- 4H-SiC (No. 186), defect pair of silicon-site vanadium and hydrogen at an interstitial site, polytype 4H, total charge Q = 0, local symmetry Cs: PBEsol at r²SCAN's lattice bond length H-C (at the defect) 1.141 Å
- Cu self-diffusion along the coincidence interface of Cu(111) with Ti(0001), coincidence lattice with 4:3 surface cells, θ = 30°, ε(Ti) = -0.6%, -0.6%: RPBE (remark: the same calculation in r2SCAN missed its lab check; an idealized interface; metastable, as the host can rebuild around the defect) formation energy of the Cu vacancy 1.01 eV
- atomic Cl adsorbed on amorphous SiO2 with 2.1 OSiMe3 and 2.1 OH per nm², coverage 0.69 per nm², reacted: on 1 Si, CH3 came loose from the slab, and in the surface 1 Si-C bond opened: HSE06-D3//r²SCAN+rVV10 (remark: not checked against measurements; one small patch, and a learned potential made the glass; the surface is metastable, as it has a lower form; other products may be lower) reactive adsorption energy from the gas (negative if exothermic) -1.20 eV
- Rh2Si (No. 62), rhodium on the silicon site: PBEsol + defect scattering theory (remark: not checked against measurements) residual resistivity in the dilute limit (averaged over directions) 55.0 μΩ cm per at.%
- Pca2_1 HfO2 (011) slab in vacuum (8 cation layers), polar axis c, in-plane lattice relaxed, with areas as cut, with 1 × (OH⁻ added on the positive face and H⁺ added on the negative face) per 37 Å² cell: PBEsol on r²SCAN+rVV10 geometries (remark: not checked against measurements; sensitive to the arrangement of H) vacuum level at the polarization's positive face minus that at its negative face 0.90 eV
- gaseous MnMe(CO)2, name: dicarbonyl(methyl)manganese: ωB97X-D3(BJ) Hirshfeld charge on the Mn atom 0.29 e, Hirshfeld charge on the methyl ligand -0.28 e, Hirshfeld charge on each carbonyl ligand 0.00 e, Hirshfeld spin population on the Mn atom 4.08, Hirshfeld spin population on the methyl ligand 0.06, Hirshfeld spin population on each carbonyl ligand -0.07
- cuprite (Cu2O), copper-site cobalt, chemical potentials referenced to the elemental phases: r²SCAN with HSE06 band edges (remark: not checked against measurements) formation energy with Fermi level in mid gap 0.28 eV, most stable charge with Fermi level in mid gap 0.00 e
- heavily molybdenum-doped ZnO (P63mc, 2.78% of the zinc replaced, 1.2×10²¹ dopant atoms/cm³), ordered doping, neutral 3m-symmetry centers, lattice parameters constrained to undoped r2SCAN values, excluding spin-orbit coupling: TASK on r²SCAN geometries (remark: the same calculation in HSE06 missed its lab check; dopant states pin the Fermi level, so the carrier count is an estimate) optical effective mass along c (undoped host with as many electrons in rigid bands) 0.508 m_e, optical effective mass perpendicular to c (undoped host with as many electrons in rigid bands) 0.530 m_e
- the reaction MoOBr2* → MoBr2* + O* on Mo(110): RPBE//rev-vdW-DF2 (remark: this method puts whole depositions too far uphill) reaction energy (each species adsorbed separately) -0.98 eV
- atomic Cl adsorbate on non-crystalline Ta2O5 with 4.7 OH per nm², adsorbate density 0.79 nm^-2: ωB97M-V//r²SCAN+rVV10 (remark: not checked against measurements; one small patch, and a learned potential made the glass; the surface is metastable, as it has a lower form) adsorption energy (negative if bound) -0.49 eV, adsorption energy (against half a free Cl2 molecule) 0.76 eV
- an O vacancy with added SH near the interface of amorphous HfO2 on amorphous In2O3, 0.6 Å into the amorphous In2O3 from interface 1: r2SCAN meta-GGA (remark: one site in one model; shallow levels aren't counted; the passivant doesn't stay bonded at the defect; includes a wider rearrangement of the stack) stable charge with the Fermi level at the VBM of amorphous In2O3 3 e, stable charge with the Fermi level at the CBM of amorphous In2O3 1 e
- indium-doped ZrO2, monoclinic P21/c polymorph, 6.25% cation-site substitution, 1.56% of O sites vacant as compensation, lattice-matched to the polar phase's (111) plane under +2% biaxial strain, own minimum-energy orientation, cation disorder from a single Zr30In2O63 SQS: r²SCAN+rVV10 (remark: not checked against measurements) shortest edge of the pseudocubic cell 4.985 Å, middle edge of the pseudocubic cell 5.146 Å, longest edge of the pseudocubic cell 5.337 Å
- CH3CH(CH3)NCH2 adsorbate on CoSi2(111), Si-terminated: rev-vdW-DF2 shortest bond from adsorbate C to surface Si 1.98 Å, shortest bond from adsorbate N to surface Si 1.86 Å, shortest bond from adsorbate N to surface Co 2.04 Å, longest C-N bond length within the adsorbate 1.50 Å, C-C bond length within the adsorbate 1.53 Å
- Al2O3 (amorphous, 7.2 surface F per nm²), Cl atom (in Cl3Hf; bonded to Hf; Cl-Hf 2.33 Å) of reacted HfCl4 (split into Cl3Hf (on F and O) and Cl (on Al)), 0.90 nm⁻² coverage: HSE06 ΔSCF on r²SCAN+rVV10 geometries (remark: its lab check passed, but had no case like this; one small patch, and a learned potential made the glass; the surface is metastable, as it has a lower form; other products may be lower) core-level Cl 2p3/2 binding energy (from the vacuum level of the adsorbate-free surface, calibrated to one measured line) 205.35 eV
- gaseous Al(CH3CH(CH3)O)(CH3)2, 10 Pa in a N2 background of 100 Pa: unimolecular rate theory on CCSD(T)//PBE0-D3(BJ) (remark: the same calculation in ωB97M-V missed its lab check on main-group rates) log10 of the total one-step unimolecular decomposition rate in s⁻¹ (100 °C) -8.1, log10 of the total one-step unimolecular decomposition rate in s⁻¹ (200 °C) -3.1, log10 of the total one-step unimolecular decomposition rate in s⁻¹ (300 °C) -0.2, log10 of the total one-step unimolecular decomposition rate in s⁻¹ (400 °C) 1.8, temperature at which the total one-step unimolecular decomposition rate reaches 0.01 s⁻¹ 235 °C
- substitutional vanadium at the Mo site with an adjacent H adatom in free-standing monolayer 2H-MoSe2: HSE06 hybrid DFT (remark: the same atoms are lower as another defect; such sites, shapes and spins missed their lab check) distance from the V atom to its nearest neighbour, H (charge -1) 2.17 Å, Bader charge of the V atom (charge -1) 1.32 e, distance from the H atom to its nearest neighbour, Se (charge -1) 1.50 Å, Bader charge of the H atom (charge -1) -0.06 e